{"formula": "cubic CdAuMg", "sg": "F4̄3m, no. 216", "case": "(110) slab", "xc": "DFT-PBEsol", "work function [eV]": 4.0}
{"formula": "trigonal Mo₂N₃", "sg": "P3̄m1, no. 164", "case": "(0001) slab", "xc": "r2SCAN+rVV10", "work function [eV]": 7.1}
{"formula": "tetragonal GaPtSrBaO₂", "sg": "P4/nmm, no. 129", "case": "(001) slab", "xc": "DFT-r2SCAN", "work function [eV]": 1.7}
{"formula": "Y2AgGa", "sg": "Fm-3m", "case": "(110) surface", "xc": "DFT-r2SCAN", "work function [eV]": 3.6}
{"formula": "hexagonal Zn₉Ir₂Ru", "sg": "P6₃/mmc, no. 194", "case": "(213̄0) slab", "xc": "DFT-r2SCAN", "work function [eV]": 4.4}
{"formula": "MgPtAu4Sc2O8", "sg": "C2/m", "case": "(22-1) surface", "xc": "DFT-r2SCAN", "work function [eV]": 5.2}
{"formula": "cubic Be₂NiCo", "sg": "Fm3̄m, no. 225", "case": "(110) slab, no spin", "xc": "DFT-r2SCAN", "work function [eV]": 5.0}
{"formula": "orthorhombic Ag₂Pd₁₅Ca₃", "sg": "Cmmm, no. 65", "case": "(021) slab", "xc": "DFT-r2SCAN", "work function [eV]": 4.2}
{"formula": "tetragonal Al₁₉Ti₃Zr₂Sc₄", "sg": "P4/mmm, no. 123", "case": "(117) slab", "xc": "r2SCAN+rVV10", "work function [eV]": 4.4}
{"formula": "tetragonal AlCuLu₂", "sg": "P4/mmm, no. 123", "case": "(102) slab", "xc": "DFT-r2SCAN", "work function [eV]": 3.6}
{"formula": "rhombohedral Fe₅Ti₃Ge₂", "sg": "R3̄m, no. 166", "case": "(112̄0) slab, no spin", "xc": "DFT-r2SCAN", "work function [eV]": 4.5}
{"formula": "Nb6O", "sg": "C2/m", "case": "(101) surface", "xc": "DFT-PBEsol", "work function [eV]": 3.7}